Calculations on a sheet of PbMn2I6 (C2/m) (2 layers) with LDA yield a largest spin moment on one atom of 4.309 μB.